DFT results

1. Mo₂VCsO₈(101̄0) surface (#164), slab thickness = 9.8 Å: DFT-PBEsol net spin moment 0.17 Bohr magnetons per atom
2. RuCo₂Ir₁₂ (#87): DFT-PBEsol (remark: doubtful: two programs disagree under PBEsol) net spin moment 0.15 Bohr magnetons per atom
3. Mn2Ga2AlIn (Amm2): DFT-PBEsol net spin moment 0.46 Bohr magnetons per atom
4. manganese gallate (#12): HISS (remark: not the ground state) net spin moment 0.71 Bohr magnetons per atom
5. FeCrNbTa(1 1 0) surface (#99), slab thickness = 6.5 Å: DFT-PBEsol net spin moment 0.42 Bohr magnetons per atom
6. Al₂MnTi (#123): PBEsol+SOC net spin moment 0.64 Bohr magnetons per atom
7. potassium chromium disulfide(112̄0) surface (#164), slab thickness = 7.2 Å: DFT-PBEsol net spin moment 0.75 Bohr magnetons per atom
8. AuFeSb₄(0 1 0) surface (#14), slab thickness = 12.8 Å: SCAN+rVV10 net spin moment 0.14 Bohr magnetons per atom
9. Co2PdNi2 (R-3m), (10-11) surface, 8.8 Å film: r2SCAN+rVV10 net spin moment 1.14 Bohr magnetons per atom
10. Ag₆Co₂Ti₃Zr₅ (#107): DFT-PBEsol net spin moment 0.10 Bohr magnetons per atom
11. ScGdGe(0 0 1) surface (#139), slab thickness = 15.5 Å: DFT-PBEsol net spin moment 2.54 Bohr magnetons per atom
12. WHfMn₂O₈ (#65): PBEsol+SOC (remark: not the ground state) net spin moment 0.67 Bohr magnetons per atom
13. Pt₅Co(1 1 0) surface (#123), slab thickness = 7.7 Å: SOGGA net spin moment 0.50 Bohr magnetons per atom
14. Ti₂HfSe, (110)-oriented slab, ~10 Å thick, indexed on the ordered crystal's axes, outermost Ti replaced by V: DFT-PBEsol net spin moment 0.22 Bohr magnetons per atom
15. Al₃Fe₄, (001)-oriented slab, film thickness ~10 Å, {100}-oriented with respect to the parent cubic axes, Ga in place of the outermost Al: DFT-PBEsol net spin moment 1.16 Bohr magnetons per atom
16. GdRbO₂(112̄0) surface (#166), slab thickness = 7.0 Å: HISS net spin moment 1.75 Bohr magnetons per atom